r²SCAN+rVV10//rev-vdW-DF2 predicts that the reaction cyclo[C(CH3)(CHC(CH3)(O))OSi]* → SiC(CH3)(CHC(CH3)(O))(O)* on Rh(100) (remark: not checked against measurements) has a reaction energy (each species adsorbed separately) of 1.84 eV. r²SCAN molecular dynamics predicts that one impact of a neutral 25 eV Ar atom on reconstructed F-terminated amorphous SiO2 (incident along the normal, aimed at a point 0.1 Å from the highest Si atom, on a line that passes 0.89 Å from F 0.8 Å above the top and 0.10 Å from Si 0.4 Å below the top, slab at 0 K, depths below the host's highest atom, negative above it) (remark: one trajectory, not a mean; a learned potential made the glass) has a kinetic energy of the projectile (at 42.8 fs) of 1.88 eV, a kinetic energy of the projectile (at 62.5 fs) of 2.66 eV, a kinetic energy of the projectile (at 80.1 fs) of 2.92 eV and a kinetic energy of the projectile (at 97.7 fs) of 2.92 eV. LC-ωPBE-D3(BJ)/SMD//B3LYP-D4 predicts that HF-induced splitting of Si(NH2)3-NHBH2 (SiBN model cluster) at its Si–N bond under aqueous conditions (3 further explicit waters, etchant at 1 mol/L, associative path) (remark: this method missed its lab check; probably overstates the barrier, as another protonated group would leave first; ωB97M-V's Si-N barriers are far below those from measured etch rates) has a Gibbs energy barrier at 25 °C (largest rise from the reactants or any minimum reached first) of 91.1 kJ/mol and a log10 of the Eyring rate per bond in s⁻¹ (25 °C, 1 mol/L of etchant) of -3.2. PBEsol on HSE06 geometries gives N on O's site next to Nb on Hf's site in monoclinic HfO2 [P21/c] (charge -1, spin 1/2, on the O site with 4 Hf at a mean 2.20 Å, about C1 symmetry) a net spin on all the Hf atoms of 0.11 electrons, a net spin on all the N atoms of 0.02 electrons, a net spin on all the Nb atoms of 0.65 electrons and a net spin on all the O atoms of 0.22 electrons. HSE06 on r²SCAN+rVV10 geometries gives WS2 (2H polytype, P63/mmc) containing 7.7×10²⁰ Os atoms per cm³ on 4.17% of its W lattice sites (bulk layered crystal, periodic array of neutral dopants, at the undoped r2SCAN+rVV10 lattice, site symmetry mm2, no spin-orbit coupling) (remark: not checked against measurements; one dopant per cell can't show mixed charge states) a number of free carriers per dopant in the host's bands of 0.00. HSE06 gives the Ge interstitial near the interface between HfO2/SiO2 and Si0.75Ge0.25(001) strained to Si (0.9 Å into the Si0.75Ge0.25 from interface 4, the lower (001) face of Si0.75Ge0.25 against SiO2, bonded to 3 O at charge +2, bonded to 2 Si at charge -1) (remark: one site in one model) a net spin moment (charge state 0) of 0.00 μB, a length of the Ge atom's shortest bond, to Si (charge state 0) of 2.306 Å and an intrinsic atomic orbital (IAO) charge of the Ge atom (charge state 0) of -0.34 e. r²SCAN with a full core hole predicts that the O atom (of those within 4 Å) whose 1s level changes most at an O vacancy (charge 0) in amorphous In-Ga-Zn-O (In:Ga:Zn = 2:1:1) (remark: such values missed their lab check; a learned potential made the glass; some sites may ionize in a larger cell; some sites include a lasting rearrangement of the glass) has a shift of the centroid of the O K-edge absorption (relative to the same atom without the defect, mean over the 3 sites where it's bonded to 4 In) of -0.04 eV and a shift of the centroid of the O K-edge absorption (relative to the same atom without the defect, mean over the 3 sites where it's bonded to 1 In, 1 Ga and 2 Zn) of 0.01 eV. PBEsol gives diffusion of the interstitial O along the Σ5 (210)[001] symmetric tilt grain boundary in fluorite NiSi2 (remark: not checked against measurements; some host atoms leave their sites in the lowest form) a segregation energy from the same defect in bulk NiSi2 (negative if bound) of -1.73 eV. HSE06 gives a Mo-on-Al substitution (Mo_Al) in corundum (aluminium oxide) (charge -1, spin 1, about C3 symmetry, nucleus: Mo with 6 O at 2.10 to 2.12 Å, part of the defect and with the most spin) a net spin on the atom (in its Voronoi cell) of 1.594 electrons, a net s spin on the atom (in its PAW sphere) of 0.005 electrons, a net p spin on the atom (in its PAW sphere) of -0.002 electrons, a net d spin on the atom (in its PAW sphere) of 1.408 electrons and a net f spin on the atom (in its PAW sphere) of 0.001 electrons. r²SCAN gives a Bi-on-Zr substitution (Bi_Zr) in monoclinic zirconium oxide [P21/c] (net spin 0 μB at charge +1 and 1 μB at charge 0) (remark: one charge is never the lowest (negative U); the host also self-traps holes; such energies were too low in their lab check) a vertical emission energy if radiative (hole capture at charge 0) of 0.51 eV and a vertical photoionization energy (hole release from charge +1) of 2.39 eV. r²SCAN predicts that a Ga atom (neighbours O at 1.84, 1.90, 2.04 and 2.18 Å; H at 1.55 Å; nearest metal Ga at 2.85 Å; 1.55 Å from the defect) at an O vacancy holding one H (charge -1; as H on metal; the missing O was bonded to 3 Ga; nearest metals Ga at 1.7 Å, Ga at 1.8 Å, Ga at 2.2 Å, Zn at 2.9 Å and Ga at 3.1 Å) in amorphous Ga-Zn-O with Ga:Zn = 2:1 (remark: such values missed their lab check; a learned potential made the glass; metals trap two of the electrons) has a quadrupole coupling C_Q of ⁷¹Ga of 25.2 MHz and a field-gradient asymmetry η of 0.47. r²SCAN predicts that an O atom (bonded to 1 In and 2 Ga; 2.15 Å from the defect) at interstitial H (charge +1; as a hydroxyl; nearest metals In at 2.6 Å, Ga at 2.7 Å, In at 2.7 Å, In at 2.8 Å and In at 2.8 Å) in amorphous In-Ga-Zn-O (In:Ga:Zn = 3:1:1) (remark: such values missed their lab check; a learned potential made the glass) has a quadrupole coupling C_Q of ¹⁷O of 5.63 MHz and a field-gradient asymmetry η of 0.32. RPBE//rev-vdW-DF2 gives the decomposition of surface-bound CH3CH2OH to surface-bound CH3CH2O and H on Ru(0001) with 4.9 coadsorbed C2H5 per nm² (1.02 nm² cell) (remark: the layer has a lower arrangement that the search missed; the layer rearranges into a lower form than its reference; the search may have missed a lower arrangement of the layer) a reverse activation barrier from the separately adsorbed products of 0.81 eV and an energy of the transition state less that on the clean surface, both relative to the gas of 0.22 eV. rev-vdW-DF2 gives the band of the Hf-N stretch of N bonded to two C and Hf (mixed with the rock of CH3 bonded to N; symmetric N-C stretch of CH3 bonded to N; 2 modes per cell) at the reacting site after the step O-H* + Hf(NMe2)4 → O-Hf(NMe2)3* + HNMe2 on Ge(100)-(2×1), with one OH and one H on each dimer, and every OH on the same side of the row (1.3 nm² cell) (remark: not checked against measurements; the product may have lower forms) an infrared intensity (per cell, field normal to the surface) of 8.9 km/mol. HSE06 predicts that a Mg-on-Ti substitution next to a F-on-O substitution (Mg_Ti–F_O) in rutile (titanium(IV) oxide) (charge 0, spin 1/2, about C1 symmetry, nucleus: F with 1 Mg at 2.01 Å and 2 Ti at 2.09 to 2.11 Å, part of the defect, 2.6 Å from the atom with the most spin) (remark: this charge is never the stable one) has a net spin on the atom (in its Voronoi cell) of -0.001 electrons. DD-PBE0 on HSE06 geometries gives a H interstitial next to a La-on-Zr substitution (H_i–La_Zr) in zircon-type ZrSiO4 (charge -1, spin 1/2, about C1 symmetry, nucleus: Zr with 8 O at 2.15 to 2.36 Å, with the most spin) (remark: hardly checked against measurements for such a metal; this charge is never the stable one; much of the isotropic part may be the PAW potential's error; the isotropic part is numerically unsure by about 3 MHz; the orbital term is left out, and may be large; the isotropic part lacks core polarization) an isotropic ⁹¹Zr hyperfine coupling a of 178 MHz.